{"formula": "copper", "sg": "Fm-3m", "case": "ordered alloy with arsenic at a site fraction x = 1/16 on the copper sublattice, charge-neutral Cu15As supercell (Im-3m) under uniaxial tensile stress along [110]", "xc": "RPBE", "remark": "not checked against measurements; earlier instabilities weren't tested", "tensile σ_ideal (first true-stress peak) [GPa]": 3.90, "critical engineering strain εc at peak tensile stress [%]": 7.5, "ideal tensile strength change (σ_alloy − σ_host)/σ_host [%]": -11.9}